[DFT-PBEsol] RuCoNi (Pmm2): electronic density of states near the Fermi level (within about 0.4 eV) = 1.326 states/eV per atom, spin polarization near the Fermi level = -23.84 %, maximum local spin moment = 1.589 μB
[DFT-PBEsol] CsRb2Au3As2 (R-3m), neutral Cs vacancy defect, 32 atoms per supercell, pure elements as reference: formation enthalpy = 1.99 eV